GGA-PBE predicts that sulfur replacing nitrogen (site 3 of 4) in Ge₃N₄ (#159) (1-in-16 replacement) (remark: doubtful: it includes the strain energy of another functional's geometry) has a substitutional energy of 2.29 eV. GGA-PBEsol gives Co2Ni2GeSi3 (Pm) an atomic volume of 11.9 Å³/atom. r²SCAN gives cadmium replacing indium in zinc-blende InN (1-in-16 replacement) a cell parameter a of 5.010 Å, a ⟨d⟩ from the doped site to its 4 NNs of 2.250 Å and a change in average atomic volume of 0.317 %. PET-OMat-S (machine-learned potential) gives Al₂N₆ScY₃ (#5) (remark: doubtful: the cell and its end members may not have kept one structure) a mixing enthalpy with respect to Immm Sc₂AlN₃ and Immm Y₂AlN₃ of 18.86 meV/atom. LDA predicts that copper replacing manganese in HgMnSe₂ (#8) (1-in-8 replacement) (remark: doubtful: the moment doesn't fit the electron count, so bands are partly filled on this k-mesh) has a total spin magnetic moment of the cell of 4.873 μ_B and a largest on-site spin moment of 4.034 μ_B. PW91 gives the (001) facet of Al₄Co₃ (#12) (thickness t = 13.5 Å) (remark: doubtful: it includes the strain energy of another functional's geometry) a surface energy per unit area of 1.71 J/m2. r²SCAN+rVV10 gives neutral hydrogen at an interstitial site in AlO₄Ta (#60) (48-atom simulation cell, with respect to the elemental phases) (remark: doubtful: it includes the strain energy of another functional's geometry) a formation energy E_f of 1.55 eV. MACE-MPA-0 (machine-learned potential) gives Ag2Cr3S6Te (P-62m) a formation energy of -0.44 eV atom⁻¹. GGA-PBE gives niobium replacing tungsten (site 2 of 2) in MoP₄TaW₂ (#25) (12.5% Nb-doped) a cell parameter a of 3.265 Å, a b lattice parameter of 6.490 Å, a c of 5.654 Å, a ⟨d⟩ from the doped site to its 6 NNs of 2.507 Å and a change in average atomic volume of 0.538 %. GGA-PBE predicts that HfN₃RuTi (#156) has a density of electronic states g(E) within roughly 0.4 eV on either side of the Fermi level of 0.368 states/eV per atom. r²SCAN predicts that a neutral Ag vacancy in rock-salt AgCl (Fm-3m) (32-atom cell, Ag-rich) (remark: doubtful: it includes the strain energy of another functional's geometry) has a formation energy E_f of 0.48 eV. GGA-PBE predicts that the (010) facet of CrFeTe₂ (#44) (thickness t = 5.7 Å) has a net spin moment of 1.74 μ_B/atom. revTPSS predicts that a freestanding sheet of Cr₂GeSnTe₆ (remark: doubtful: it includes the strain energy of another functional's geometry) has a formation energy of -0.16 eV atom⁻¹. PBE+D3(BJ) predicts that a sheet of Bi4SSe3Te2 (C2/m) (2 layers) has an IP of 5.24 eV. PET-OMat-S (machine-learned potential) predicts that the (001) facet of LaMnSi₂ (#63) (thickness t = 6.0 Å) has a surface energy per unit area of 1.28 J/m2. r²SCAN+rVV10 predicts that As substituting for Te (site 4 of 4) in Sc4GeTe7 (P-3m1) (1 in 21) has a substitutional energy of 0.69 eV. LDA predicts that AgCuZr₄ (#12) has a calculated energy gap of 0.00 eV. SevenNet-l3i5 (machine-learned potential) predicts that LaLuO₆Y₂ (#156) has an atomic volume of 14.3 Å³/atom. GGA-PBE predicts that the (100) facet of GeSc₂SeTe₃ (#44) (thickness t = 8.7 Å) has a mean NN distance of 2.722 Å, a separation of the film's two opposite outermost atomic planes of 6.622 Å and a minimum atomic pair distance r_min of 2.552 Å. MACE-MPA-0 (machine-learned potential) gives Li₂NbO₆Ta (#148) a Debye temperature from elastic constants of 601.7 K. r²SCAN+rVV10 gives SrPbNb2O6 (Fm-3m) a calculated energy gap of 0.00 eV. GGA-PBEsol predicts that the (100) facet of Li₃PS₄ (#121) (thickness t = 13.9 Å) has a mean NN distance of 2.165 Å, a separation of the film's two opposite outermost atomic planes of 13.43 Å and a minimum atomic pair distance r_min of 2.017 Å. LDA predicts that a sheet of SnSSe (P3m1) (2 layers) has a cleavage energy E_cl of 0.19 J/m2. PBE+D3(BJ) gives a freestanding sheet of AsO₅V (#31) (thickness 1 layer) a cleavage energy E_cl of 0.38 J/m2.